HSE06+BSE predicts that rock-salt BaO (space group Fm-3m) (+2.4% biaxial strain in the (001) plane) has a refractive index n at 589 nm with electron-hole interaction of 2.165. Experimentally, unstrained BaO (Fm-3m) has a refractive index of 1.98 (at 589.3 nm, 293 K).

G0W0+BSE predicts that MgSe (space group P42/mnm) (+1.6% biaxial strain in the (100) plane, other dimensions held) has a refractive index n at 589 nm with electron-hole interaction of 2.194. In the lab, unstrained MgSe (rock salt, Fm-3m) shows a refractive index of 2.44 (at 589 nm).